With transition-state theory on optB88-vdW//r2SCAN+rVV10, we obtain for the reaction C5H13O3Si* + H2 → C5H14O3Si + H* at a full inhibitor layer of trimethoxy(propyl)silane (bound by Si(nPr)(OMe)3 + H* → SiC5H13O2* + CH4O; 2.5 per nm²) on a-HfO2 (6.7 OH/nm²) (1.19 nm² cell, gas at 10 Pa) (remark: r2SCAN+rVV10 missed its lab check on layers' densities and losses; a higher saddle may lie on the way; an approximate top, which may be no true saddle; an unconfirmed saddle; one patch of a glass that a learned potential made; the reference surface relaxed to a lower form; the saddle may be that of another motion; with estimated vibrations) an Arrhenius activation energy of the surface reaction starting from the adsorbed state at 250 °C of 1.76 eV, a log10 of the rate constant from the adsorbed state in s⁻¹ at 250 °C of -7.3, a log10 of the reverse rate constant in s⁻¹ at 250 °C of 12.8 and a log10 of the reactive sticking coefficient at 250 °C of -22.0.
With r2SCAN-D4//rev-vdW-DF2, we obtain for solid In(C15H22BN6) (C15H22BN6 has SMILES Cc1cc(C)n([BH-](n2nc(C)cc2C)n2nc(C)cc2C)n1) (molecular crystal, space group Pnma, 4 formula units per primitive cell) (remark: the same calculation in rev-vdW-DF2 missed its lab check on differences between like compounds) a static sublimation energy without vibrational contributions of 132.6 kJ/mol, a ΔH_subl at 298 K (est., static energy less 2RT) of 127.6 kJ/mol and a D4 dispersion correction to the static sublimation energy of 84.5 kJ/mol.